First-principles data

Q: What does ωB97M-V/SMD//B3LYP-D4 with no outer waters give for the aqueous species ZrF3(H2O)5⁺ (distorted square antiprismatic, singlet)?
A: The Zr IAO atomic charge is 1.86 e, the mean IAO charge of the coordinated fluorine atoms is -0.57 e, the average H2O ligand charge (IAO) is 0.17 e and the IAO partial charge of the most positively charged hydrogen atom is 0.441 e.

Task: estimate the ωB97M-V/SMD//B3LYP-D4 with no outer waters result for [Zr(C3H2O4)2(H2O)4] in water (square antiprismatic, singlet, ligand bound by 4 carboxyl O; ligand, in any protonation state: malonate).
Answer: Zr IAO atomic charge 1.76 e, mean intrinsic atomic orbital charge per malonate ligand -1.26 e, average H2O ligand charge (IAO) 0.19 e and IAO partial charge of the most positively charged hydrogen atom 0.441 e

Task: estimate the ωB97M-V/SMD//B3LYP-D4 with no outer waters result for [ZrBr(OH)3(H2O)2] in water (six-coordinate, distorted octahedral, singlet spin state).
Answer: Zr IAO atomic charge 1.60 e, intrinsic atomic orbital (IAO) partial charge of the Br ligand -0.61 e, mean IAO partial charge on the OH ligands -0.44 e, average H2O ligand charge (IAO) 0.16 e and IAO partial charge of the most positively charged hydrogen atom 0.439 e

Task: estimate the ωB97M-V/SMD//B3LYP-D4 with no outer waters result for the aqueous species ZrCl6²⁻ (octahedral, S = 0).
Answer: Zr IAO atomic charge 1.14 e and mean IAO charge of the coordinated chlorine atoms -0.52 e